DFT results

PET-MAD-S 1.6 (machine-learned potential) gives AgIn$_{2}$AsS$_{2}$ (space group I$\bar{4}$m2, no. 119) a bulk modulus K of 54 GPa.
PBEsol gives Fe8CoNi3 (space group C2/m) a bulk modulus K of 206 GPa.
PBEsol predicts that KNaZn2As2 (space group P-3m1) has a bulk modulus K of 38 GPa.
HSE06 predicts that Ca2ZnPtN (space group P4/mmm) has a bulk modulus K of 75 GPa.
PET-MAD-S 1.6 (machine-learned potential) gives B$_{4}$PAsSb$_{2}$ (space group Pmm2, no. 25) a bulk modulus K of 127 GPa.
MACE-MPA-0+D3(BJ) (machine-learned potential) predicts that TaTe$_{2}$H (space group R3m, no. 160) has a bulk modulus K of 56 GPa.
PET-OMAD-S (machine-learned potential) predicts that Na2MgZnAs2 (space group P-4m2) has a bulk modulus K of 36 GPa.
PBEsol predicts that CsZnInBr$_{6}$ (space group P312, no. 149) has a bulk modulus K of 15 GPa.